ωB97M-V/SMD//B3LYP-D4 with no outer waters run on aqueous [NiCl2(H2O)4], octahedral, triplet finished: partial charge on Ni from IAO population analysis = 1.31 e, mean IAO charge of the coordinated chlorine atoms = -0.80 e, average net charge per water ligand from IAO population analysis = 0.07 e, highest IAO charge on any H atom = 0.430 e, N_α − N_β on Ni = 1.75
ωB97M-V/SMD//B3LYP-D4 with no outer waters run on [Ni(H2PO4)2(H2O)4] in water, octahedral, triplet, ligand bound by 2 phosphoryl O, protonated at phosphoryl O ×4; ligand, in any protonation state: phosphate finished: partial charge on Ni from IAO population analysis = 1.40 e, average net charge per H2PO4 ligand from IAO population analysis = -0.82 e, average net charge per water ligand from IAO population analysis = 0.06 e, highest IAO charge on any H atom = 0.439 e, N_α − N_β on Ni = 1.78
ωB97M-V/SMD//B3LYP-D4 with no outer waters run on [NiCl3(OH)(H2O)]²⁻ in aqueous solution, distorted trigonal bipyramidal, triplet (remark: a species may have a lower form) finished: partial charge on Ni from IAO population analysis = 1.27 e, mean IAO charge of the coordinated chlorine atoms = -0.82 e, net charge on the water ligand from IAO population analysis = 0.00 e, IAO partial charge of the OH ligand = -0.82 e, highest IAO charge on any H atom = 0.405 e, N_α − N_β on Ni = 1.75
ωB97M-V/SMD//B3LYP-D4 with no outer waters run on [Ni(C6H5O2)(H2O)4]+ in aqueous media, octahedral, triplet, ligand bound by 1 phenolic O and 1 phenolic OH, protonated at coordinated phenolic O; ligand, in any protonation state: catecholate finished: partial charge on Ni from IAO population analysis = 1.39 e, intrinsic atomic orbital charge on the catecholate ligand = -0.76 e, average net charge per water ligand from IAO population analysis = 0.09 e, highest IAO charge on any H atom = 0.437 e, N_α − N_β on Ni = 1.77